According to PBEsol ΔSCF on r2SCAN+rVV10 geometries, a Cl atom (bonded to Si, and to Rh of the surface; one of 2 alike) of intact adsorbed SiMeCl3 on Rh(111) (clean surface) (surface concentration Γ = 1.01 nm⁻²) (remark: not checked against measurements; at best metastable, as a reacted form is lower) has a core-level Cl 2p3/2 binding-energy shift (relative to Cl bonded to Si in gaseous SiMeCl3, after adding the adsorbate-free surface's work function) of -0.93 eV. At the PBE0-D3(BJ)//ωB97X-D3(BJ) level, the reactant complex (RC) in the gas-phase oxidative addition of HBr at the Rh centre of Rh(acac)(CO), yielding RhH(acac)Br(CO) (singlet; acac: acetylacetonate) (remark: not checked against measurements) shows an enthalpy minus the summed enthalpies of the isolated reactants, all at 298 K of -84.2 kJ mol⁻¹. At the RPBE ΔSCF on r2SCAN+rVV10 geometries level, an F atom (in F5W; bonded to W) of the adsorbed product of the step WF6 → WF5* + F* on Co(0001) (clean surface) (surface concentration Γ = 1.19 nm⁻²) (remark: not checked against measurements; the product may have lower forms) shows a F 1s BE shift (after adding the work function of the surface without adsorbates, reference: F attached to W in WF<sub>6</sub> vapor) of -4.02 eV. According to HSE06 ΔSCF on r2SCAN+rVV10 geometries, a C atom (in C2H6GaO3; bonded to 3 H and Ga) of the adsorbed product of the step O-GaMe2* + O3 → O-GaMe(OOOMe)* (earlier: GaMe3 binds at O-H and loses Me as CH4) on hydroxylated β-Ga2O3(010), with 5.8 terminal OH and 5.8 bridging OH per nm² (coverage 0.73 per nm²) (remark: not checked against measurements; the product may have lower forms) has a shift in carbon 1s binding energy from that of carbon bonded to 3 H and Ga in trimethylgallium vapour of -0.04 eV. At the HISS level, a threefold-coordinated Si site (two Si neighbors, one O neighbor) with F added to its dangling bond near the HfSiO<sub>4</sub>/Si(001) boundary (0.7 Å below the upper HfSiO<sub>4</sub>/Si(001) interface (interface 1), in the Si) (remark: one site in one model; the site was built around H, so may be tight; a lower structure may be missing; not checked against measurements) shows an energy gain on capture of a free F atom (positive if bound) without change of the charge state 0 of 6.16 eV, an energy gained on binding a free fluorine atom when the Fermi level lies at the valence band maximum of silicon of 5.67 eV, an energy required to remove F as a free atom with E<sub>F</sub> at the center of the Si bandgap of 6.16 eV and a F detachment energy to a free atom (electron chemical potential at the Si conduction band bottom, positive if bound) of 6.15 eV. At the LAK on r2SCAN geometries level, BAs (space group F-43m) doped with Si to 2.3×10²¹ cm⁻³ (6.25% substitution of B) (neutral dopants on a regular lattice, r2SCAN cell of the dopant-free crystal, SOC off) (remark: not checked against measurements) shows a number of delocalised electrons contributed per dopant of 1. At the r2SCAN on HSE06 geometries level, the Ta interstitial in α-aluminum oxide [R-3c] (charge +1, spin 1, about S6 symmetry, nucleus: O with 4 Al at 1.82 to 1.98 Å, 4.48 Å from the atom with the most spin, mean of 6 alike) (remark: in a test radical the isotropic part was over 25% off the all-electron value) shows an isotropic ¹⁷O hyperfine constant A<sub>iso</sub> of -0.61 MHz and an anisotropic ¹⁷O hyperfine coupling constant b (A∥ = a + 2b) of -0.17 MHz. According to HISS, Zn replacing Hf near the interface of an amorphous HfO<sub>2</sub> layer on amorphous InGaZn<sub>4</sub>O<sub>7</sub> (5.9 Å into amorphous HfO<sub>2</sub> from interface 1, site bonded to 6 O, E<sub>F</sub> at the VBM of amorphous InGaZn<sub>4</sub>O<sub>7</sub>, vs hcp Zn and hcp Hf) (remark: one site in one model; a hybrid's energy for a metal is a doubtful reference; not checked against measurements) has a formation energy of the -1 charge state of 12.68 eV and a formation energy of the -2 charge state of 14.47 eV.